Within r2SCAN meta-GGA, PrAg2In [Fm-3m] (remark: not the ground state; doubtful: the run may have ended in a false, metastable or unconverged electronic or spin state) is found to have a density of states within about 0.2 eV of the Fermi energy of 2.726 states/eV per atom, a Fermi-surface average of vF of 1.014 10⁵ m/s, a spin polarization around the Fermi energy of 83.99 % and a max. atomic spin moment ms of 1.997 Bohr magnetons.
Within BEEF-vdW, LaSb [P63/mmc] is found to have a density of states within about 0.2 eV of the Fermi energy of 0.133 states/eV per atom and a total energy with respect to the P4/mmm structure of -114.8 meV atom⁻¹.
A15 Nb3Si [Pm-3n] (-2.4% biaxial strain in the (111) plane) was studied in GGA-PBEsol, where its density of states within about 0.2 eV of the Fermi energy equals 1.216 states/eV per atom, its strain-induced change in total energy equals 19.09 meV atom⁻¹ and its average in-plane stress (tensile positive) equals -8.176 GPa.
Ag5Pt3 [P4/mmm] was studied in vdW-DF-cx (remark: doubtful), where its density of states within about 0.2 eV of the Fermi energy equals 0.732 states/eV per atom.
WTa3B3 [R3m] (+2.25% uniaxial strain along [0001]) was studied in GGA-PBEsol, where its density of states within about 0.2 eV of the Fermi energy equals 0.427 states/eV per atom, its strain-induced change in total energy equals 5.467 meV atom⁻¹ and its σ_uniaxial (tensile > 0) equals 6.383 GPa.
Ni2CoAlC [P4/mmm] was studied in GGA-PBEsol, where its density of states within about 0.2 eV of the Fermi energy equals 0.645 states/eV per atom, its spin polarization around the Fermi energy equals -14.71 %, its G_Hill equals 86.81 GPa, its polycrystalline Young's modulus (Hill) equals 231.4 GPa, its C11 equals 420.2 GPa and its C12 equals 137.1 GPa.
Within GGA-PBEsol, Bi2GaZr3Hf3 [P-62m] (+4.5% biaxial strain in the (11-20) plane) is found to have a density of states within about 0.2 eV of the Fermi energy of 0.380 states/eV per atom, a strain-induced change in total energy of 46.42 meV atom⁻¹ and an average in-plane stress (tensile positive) of 7.104 GPa.
RuTaHf2 [P4/mmm] was studied in r2SCAN meta-GGA, where its density of states within about 0.2 eV of the Fermi energy equals 0.833 states/eV per atom, its Fermi-surface average of vF equals 4.388 10⁵ m/s, its G_Hill equals 82.96 GPa, its polycrystalline Young's modulus (Hill) equals 214.3 GPa, its C11 equals 312.5 GPa and its C12 equals 101.4 GPa.
Within DFT-LDA, Ti2FeSi2 [C2/m] (-3% biaxial strain in the (001) plane, other dimensions held) is found to have a density of states within about 0.2 eV of the Fermi energy of 0.497 states/eV per atom, a strain-induced change in total energy of 36.82 meV atom⁻¹ and an average in-plane stress (tensile positive) of -15.37 GPa.
NiCoSi2 [P21/m] was studied in r2SCAN meta-GGA, where its density of states within about 0.2 eV of the Fermi energy equals 0.219 states/eV per atom, its spin polarization around the Fermi energy equals -20.76 % and its max. atomic spin moment ms equals 0.580 Bohr magnetons.
Within GGA-PBEsol, TiWCSi [R3m] (+2.4% biaxial strain in the (0001) plane, other dimensions held) is found to have a density of states within about 0.2 eV of the Fermi energy of 0.716 states/eV per atom, a Fermi-surface average of vF of 3.794 10⁵ m/s, a strain-induced change in total energy of 17.52 meV atom⁻¹ and an average in-plane stress (tensile positive) of 8.796 GPa.
1T-NbTe2 [P-3m1] was studied in DFT-LDA, where its density of states within about 0.2 eV of the Fermi energy equals 0.673 states/eV per atom and its Fermi-surface average of vF equals 4.326 10⁵ m/s.
Within GGA-PBEsol, Ag8Ni [I4/mmm] is found to have a density of states within about 0.2 eV of the Fermi energy of 0.335 states/eV per atom, a G_Hill of 38.68 GPa, a polycrystalline Young's modulus (Hill) of 105.3 GPa, a C11 of 186.0 GPa, a C12 of 78.68 GPa and a C13 of 115.1 GPa.
Within HSE03, Ni7Fe3 [C2/m] (+4.5% biaxial strain in the (001) plane, other dimensions held) is found to have a density of states within about 0.2 eV of the Fermi energy of 0.233 states/eV per atom, a spin polarization around the Fermi energy of 4.58 % and a max. atomic spin moment ms of 3.544 Bohr magnetons.
Within HISS, NiGdSi [I41md] is found to have a density of states within about 0.2 eV of the Fermi energy of 0.487 states/eV per atom, a spin polarization around the Fermi energy of 10.69 % and a max. atomic spin moment ms of 7.073 Bohr magnetons.
ZnN [F-43m] was studied in GGA-PBEsol, where its density of states within about 0.2 eV of the Fermi energy equals 0.753 states/eV per atom, its Fermi-surface average of vF equals 4.642 10⁵ m/s, its G_Hill equals 23.22 GPa, its polycrystalline Young's modulus (Hill) equals 66.25 GPa, its C11 equals 160.5 GPa and its C12 equals 145.6 GPa.